Crystal	Case	Theory	Remark	Chemical shift of the O K absorption edge onset vs. the same atom with the defect absent [eV]	ΔE$_{centroid}$ (O K-edge XAS, relative to the same atom without the defect) [eV]
melt-quenched amorphous InGaZnO$_4$ (quench rate 270 K/ps)	O atom (neighbours Ga at 1.92 Å (which has 4 O), Zn at 1.96 Å (4 O), Zn at 2.07 Å (4 O), Zn at 2.08 Å (4 O); 2.9 Å from the defect) at an O vacancy (charge +2; the missing O was bonded to 2 In and 2 Zn; nearest metals In at 2.4 Å, Zn at 2.4 Å, In at 2.4 Å, Zn at 2.5 Å and Zn at 3.2 Å)	r²SCAN with a full core hole	such values missed their lab check; a learned potential made the glass	0.33	-0.18